compound & symmetry & case & theory & result \\
\hline
orthorhombic Ca$_6$IrZn & No. 38 & 193Ir Mössbauer spectroscopy & r²SCAN & quadrupole splitting ΔE$_Q$ of Ir 0.69 mm/s; electric field gradient V$_{zz}$ at Ir 4.39 ×10²¹ V/m²; EFG asymmetry parameter η at the Ir site 0.41 \\
hexagonal La$_2$AgAuSi$_2$ & No. 187 & 197Au Mössbauer spectroscopy & r²SCAN & quadrupole splitting ΔE$_Q$ of Au 5.13 mm/s; electric field gradient V$_{zz}$ at Au 48.4 ×10²¹ V/m²; EFG asymmetry parameter η at the Au site 0.00 \\